Calculated properties

With r2SCAN meta-GGA, we obtain for Rb2LiFeH6 (space group P-3m1) a calculated E_gap of 1.28 eV. Calculations on Fr₂ZrBr₆ (space group Fm3̄m, #225) with HSE06 hybrid DFT yield a calculated E_gap of 3.90 eV. Calculations on Ba₅Ag₂ (space group C2/c, #15) with r2SCAN meta-GGA yield a calculated E_gap of 0.00 eV. Calculations on SrSn₂Cl₆·5H₂O (space group C2/c, #15) with HSE06 hybrid DFT yield a calculated E_gap of 4.83 eV. With HSE06 hybrid DFT, we obtain for LaMg3As3 (space group P63/mmc) a calculated E_gap of 1.30 eV. Calculations on Cu₆MgOF₁₁ (space group P1, #1) with r²SCAN+U yield a calculated E_gap of 0.54 eV. With HSE06 hybrid DFT, we obtain for LiSrAmTeO₆ (space group Pc, #7) a calculated E_gap of 3.17 eV. With r2SCAN meta-GGA, we obtain for Zr₂NiAsP (space group P6₃/mmc, #194) a calculated E_gap of 0.00 eV.